First-principles data

formula & system & functional & remark & initial-state Zn 1s binding-energy shift (relative to its element's mean in the defect-free film) [eV] & initial-state Zn 1s binding-energy shift (relative to the same atom without the defect) [eV] \\
\hline
InGaZnO$_4$ in the amorphous phase & Zn atom (neighbours O at 1.94, 1.96 and 2.07 Å; H at 1.62 Å; nearest metal Ga at 2.85 Å; 1.62 Å from the defect) at interstitial H (charge -1; as H on metal; nearest metals Zn at 1.6 Å, Ga at 1.8 Å, Ga at 2.7 Å, In at 3.1 Å and Ga at 3.3 Å) & DFT (r2SCAN) & not checked against measurements; a learned potential made the glass; usually not the lowest form at this charge; without the cell's charged background, about 0.2 eV higher per unit of positive charge; with the core hole its sign may differ & 0.53 & 0.09 \\
amorphous In-Ga-Zn oxide (In:Ga:Zn = 5:1:6) & Zn atom (bonded to 4 O; 2.61 Å from the defect) at interstitial H (charge +1; as a hydroxyl; nearest metals Zn at 2.6 Å, Zn at 2.6 Å, In at 2.6 Å, Zn at 2.8 Å and Zn at 2.8 Å) & DFT (r2SCAN) & not checked against measurements; a learned potential made the glass; includes a lasting rearrangement of the glass; without the cell's charged background, about 0.2 eV higher per unit of positive charge; with the core hole its sign may differ & 0.20 & 0.14 \\